At the revPBE+D3(BJ) level, AgTeSe2 (space group I4/mmm) shows an energy of formation of -0.03 eV per atom.
According to WC, a neutral Zr vacancy defect (v_Zr) in rhombohedral ordered Zr0.2Ti0.8N (space group R-3m, No. 166) (40-atom cell) has a density of states within about 0.4 eV of the Fermi level of 0.368 states/eV per atom.
At the DFT (PBE) level, a Sn substitutional on Al (Sn_Al) (site 3 of 3) in monoclinic zirconium trialuminide (space group C2/m, No. 12) (1 in 24) shows a substitution energy of 0.78 eV.
According to MACE-MPA-0 (machine-learned potential), an isolated sheet of monoclinic S2 Se2 Sn1 V1 (space group C2/m, No. 12) (1 layer) (remark: doubtful: it includes the strain energy of another functional's geometry) has an energy of formation of -0.46 eV per atom.